First-principles data

Q: What does HSE06 hybrid DFT give for CaPbI4 (P2/m, no. 10) (remark: doubtful: it includes the strain energy of another functional's geometry)?
A: The formation energy referenced to the P-3m1 phases of PbI2 and CaI2 is -1.669 meV per atom.